Task: estimate the r2SCAN+D4 result for TiH2(BH4) (Pban) (remark: the magnetic order is undecided).
Answer: net spin moment 0.12 μ_B/atom

Task: estimate the r2SCAN+rVV10 result for LiBa2O2Br (P3m1).
Answer: E_form -2.47 eV atom⁻¹

Task: estimate the PBEsol against the same mixture result for LiOCN (R3m) (compare: mixture).
Answer: PBEsol energy relative to the mixture of competing phases 126 meV per atom

Q: What does r²SCAN give for YNiCuSi2 (I-4m2)?
A: The E_form is -0.75 eV atom⁻¹.

As measured, CaFe2O4 (Pnma) has an ordered moment of 4 μB (for Fe, 4.2 K).
Task: estimate the r²SCAN result for CaFe2O4 (P2/m).
Answer: site magnetic moment (max.) 3.83 μB, magnetisation μ_0M 0.00 T and magnetic energy difference ΔE = E_other − E_FM (lowest-energy other order) -39.1 meV per magnetic atom

Q: What does HSE give for CsBa2Nb3O10 (P4/mmm)?
A: The E_form is -2.88 eV atom⁻¹.

Task: estimate the PBE+U result for LaMn3V4O12 (C2/m).
Answer: site magnetic moment (max.) 4.16 μB, magnetisation μ_0M 0.54 T, abs((N_↑ − N_↓)/(N_↑ + N_↓)) at E_F 100 % and magnetic energy difference ΔE = E_other − E_FM (lowest-energy other order) -5 meV per magnetic atom

Task: estimate the r²SCAN result for LaCoSn (Pnma).
Answer: site magnetic moment (max.) 1.69 μB, magnetisation μ_0M 0.00 T, abs((N_↑ − N_↓)/(N_↑ + N_↓)) at E_F 0.0 % and magnetic energy difference ΔE = E_other − E_FM (lowest-energy other order) -62 meV per magnetic atom

Task: estimate the r2SCAN+rVV10 result for elpasolite Cs2KGaF6.
Answer: E_form -3.15 eV atom⁻¹

Task: estimate the HSE result for Li2Pd(CO3)2 (P-1).
Answer: V/N 11.5 Å³/atom

Q: What does r²SCAN give for SrTiGeO5 (C2/c)?
A: The net spin moment is 0.00 μ_B/atom.

Task: estimate the r²SCAN result for MgNiPb2 (Cmcm).
Answer: ρ 9.30 g/cc, cohesion energy 2.94 eV atom⁻¹ and total density of states (TDOS) at E_F 0.42 per eV per atom